DFT results

Calculations on the reaction SiBr2CH3* → SiBrCH3* + Br* on Si-terminated hexagonal MoSi2(10-11) with harmonic transition-state theory on optB88-vdW//rev-vdW-DF2 (remark: the same calculation in rev-vdW-DF2 missed its lab check on barriers; no saddle, as the path falls straight to the products) yield a log10 of the forward rate constant in s⁻¹ (200 °C) of 11.3, a log10 of the forward rate constant in s⁻¹ (300 °C) of 11.5 and a log10 of the forward rate constant in s⁻¹ (400 °C) of 11.6. With r2SCAN ΔSCF on r2SCAN+rVV10 geometries, we obtain for a C atom (bonded to 2 H and 2 C; 3.0 Å above the adsorbate-free surface's top heavy atom) of intact adsorbed BuSH on clean (100) facet of the cubic polymorph of TaN (distorted structure) (surface coverage 0.65 nm⁻²) (remark: its lab check passed, but had no case like this; the thin slab distorts; the surface is metastable, as it has a lower form; the slab is probably too thin, so it may be 0.4 eV off; the hole is probably overscreened in this small cell) a core-level C 1s binding energy (from the Fermi level, calibrated to one measured line) of 286.18 eV. With r2SCAN meta-GGA, we obtain for F interstitial in amorphous In-Ga-Zn-O (In:Ga:Zn = 5:1:6) (site where it relaxes to a fluoride ion in charge state -1, F coordinated to two Zn atoms at 1.95 and 1.97 Å, EF at the CBM, relative to ½F₂) (remark: a learned potential made the glass; not checked against measurements; one site in one model; includes a lasting rearrangement of the glass) a formation energy (charge -1) of -3.07 eV. Calculations on 2H-MoS2 (P63/mmc) with C on 2.08% of the S sites (7.7×10²⁰ cm⁻³) (bulk layered crystal, periodic array of neutral dopants, at the undoped r2SCAN+rVV10 lattice) with r2SCAN+rVV10 (remark: not checked against measurements) yield a mean linear lattice strain if the cell were freed of -0.077 %, a lattice strain along c if the cell were freed of -0.240 %, a lattice strain perpendicular to c if the cell were freed of 0.004 %, a linear lattice strain per dopant density of -1.01 Å³ and a calculated change in the band gap from the dopants' lattice strain alone of -0.013 eV. Calculations on Cd on Ga's site next to P on N's site in wurtzite GaN (P63mc) (charge 0, spin 1/2, about Cs symmetry, nucleus: Ga with 4 N at 1.93 to 1.95 Å, 4.91 Å from the atom with the most spin, mean of 2 alike) with HSE06 hybrid DFT (remark: the isotropic part lacks core polarization) yield an isotropic ⁶⁹Ga hyperfine coupling a of 8.63 MHz and an axial ⁶⁹Ga hyperfine coupling b (A∥ = a + 2b) of 2.17 MHz. With r2SCAN meta-GGA, we obtain for an O atom (neighbours Zn at 1.94 Å (which has 4 O), Zn at 2.03 Å (5 O), In at 2.11 Å (5 O), Zn at 2.11 Å (3 O); 2.76 Å from the defect) at interstitial H (charge -1; as H on metal; nearest metals Zn at 1.6 Å, Zn at 1.9 Å, In at 2.2 Å, Zn at 3.0 Å and In at 3.4 Å) in amorphous oxide of In and Zn in the atomic ratio 1:2 (remark: not checked against measurements; a learned potential made the glass; usually not the lowest form at this charge; without the cell's charged background, about 0.2 eV higher per unit of positive charge; with the core hole its sign may differ) an initial-state O 1s binding-energy shift (relative to its element's mean in the defect-free film) of 0.11 eV and an initial-state O 1s binding-energy shift (relative to the same atom without the defect) of -0.34 eV. With harmonic transition-state theory on r2SCAN+rVV10//rev-vdW-DF2, we obtain for the Langmuir–Hinshelwood step Ir(CH₂CHCH₂)₃* + H* → Ir(CH₂CHCH₂)₂* + CH₃CHCH₂* on the (211) surface of Ir precovered with 5.5 H per nm² (1.82 nm² surface supercell) (remark: the same calculation in rev-vdW-DF2 missed its lab check on clean surfaces' barriers; only an estimate, as no saddle converged; may be too fast, as any rise to the separated fragments isn't counted) a log10 of the forward rate constant in s⁻¹ (200 °C, per site at unit coverages) of 0.6, a log10 of the forward rate constant in s⁻¹ (300 °C, per site at unit coverages) of 2.7 and a log10 of the forward rate constant in s⁻¹ (400 °C, per site at unit coverages) of 4.2. With r2SCAN meta-GGA, we obtain for interstitial F at the Σ5 (210)[001] symmetric tilt grain boundary in fluorite NiSi2 (one solute atom per 1.30 nm²) (remark: not checked against measurements; it's nearly two separate defects in one place; the cut leaves faces that lie above the crystal's plain ones) a Rice-Wang change in the work of separation per solute atom (negative if embrittling) (solute at its most stable site on either fracture surface) of -1.82 eV and a change in the work of separation per area (solute at its most stable site on either fracture surface) of -0.22 J/m². With r2SCAN ΔSCF, we obtain for substitutional Hf on the Si site complexed with an O interstitial defect (Hf_Si–Oᵢ) in β-Si₃N₄ (charge -2, atom: O with 1 Si at 1.63 Å and 1 Hf at 2.05 Å, part of the defect) (remark: such values missed their lab check) a core-level O 1s binding-energy shift (relative to O on N's site at charge +1) of -5.38 eV, an initial-state part of the O 1s shift (relative to O on N's site at charge +1) of -5.20 eV and a final-state (screening) part of the O 1s shift (relative to O on N's site at charge +1) of -0.18 eV. With r2SCAN+rVV10, we obtain for a Ta atom (bonded to 5 N, and to O of the surface) of intact adsorbed Ta(NMe2)5 on hydroxylated monoclinic ZrO2(-111), with 4.5 bridging OH per nm² (coverage 0.75 per nm²) (remark: at best metastable, as a reacted form is lower; a bond of the surface opens) a shortest bond length Ta-N of 2.01 Å, a longest bond length Ta-N of 2.13 Å, a bond length Ta-O (to the surface) of 2.19 Å and a height above the adsorbate-free surface's top heavy atom of 2.9 Å. With HSE06 on r2SCAN+rVV10 geometries, we obtain for ZrO₂ with the monoclinic P21/c structure, La acceptors on 6.25% of the cation sublattice, O-site vacancies (1.56%) providing charge compensation (epitaxial constraint: polar phase (001), biaxial strain +2%, orientation of lowest energy for this phase, 1 SQS, Zr₃₀La₂O₆₃) (remark: not checked against measurements) a highest filled level relative to the polar Pca21 film's (aligned at the anions) of 0.05 eV and a lowest empty level relative to the polar Pca21 film's (aligned at the anions) of 0.17 eV. With HISS, we obtain for silicon substituted for carbon near the interface of SiO₂ with the (1-100) face of 4H-SiC (5.6 Å past interface 2 into 4H-SiC, position bonded to 4 silicon atoms) (remark: one site in one model; the same calculation in HSE06 missed its lab check) an effective correlation energy U (charge +1) of 0.64 eV.